Crystal	Case	Theory	Remark	Harmonic vibrational wavenumber ν̃ [cm-1]
amorphous SiO2 surface model (OH coverage = 4.1 nm⁻²)	band of the rock of CH3 bonded to C (mixed with the C-C stretch of CH3 bonded to C; the 2nd highest in wavenumber of 3 such; one mode per cell) at the reacting site after the step O-H* + SiMe3(OEt) → O-SiMe2(OEt)* + CH4, simulation cell of 1.5 nm²	r2SCAN+rVV10	such values missed their lab check in r2SCAN+rVV10; one small patch, and a learned potential made the glass; the product may have lower forms	1115
β-Si3N4(0001) with 6.0 NH2 and 6.0 NH per nm²	band of the antisymmetric Si-N stretch of N bonded to Hf and two Si (one mode per cell) at the reacting site after the step N-HfCl(NH2)2* + NH3 → N-Hf(NH2)3* + HCl (earlier: HfCl4 binds at N-H and loses Cl as HCl, then NH3 replaces the grafted group's Cl with NH2, releasing HCl (twice)), 1.5 nm² cell	PBEsol	such values missed their lab check in r2SCAN+rVV10; the product may have lower forms	1028